Calculated properties

We ran PBEsol ΔSCF on r2SCAN+rVV10 geometries on a surface In atom (bonded to 5 O, and to N of the adsorbate; 1.1 Å below the adsorbate-free surface's top heavy atom) beside the adsorbed product of the step O-Sn(NMe2)3* + H2O → O-Sn(NMe2)2(OH)* + HNMe2 (earlier: Sn(NMe2)4 binds at O-H and loses NMe2 as HNMe2) on hydroxylated bixbyite In2O3(111) surface with 3.4 bridging OH groups per nm² (coverage 0.56 per nm²) (remark: its lab check passed, but had no case like this; the product may have lower forms) and found that its core-level In 3d5/2 binding-energy shift (relative to the substrate's own line) is 0.08 eV. We ran r2SCAN ΔSCF on r2SCAN+rVV10 geometries on an In atom (bonded to 3 C, and to O of the surface) of intact adsorbed InMe3 on ZrO2(-111) (monoclinic, hydroxylated, bridging OH at 4.5 nm⁻²) (coverage 0.75 per nm²) (remark: not checked against measurements; a bond of the surface opens) and found that its core-level In 3d5/2 binding-energy shift (relative to In bonded to 3 C in gaseous InMe3) is -2.00 eV, its initial-state part of the In 3d5/2 shift (relative to In bonded to 3 C in gaseous InMe3) is -0.74 eV and its final-state (screening) part of the In 3d5/2 shift (relative to In bonded to 3 C in gaseous InMe3) is -1.26 eV.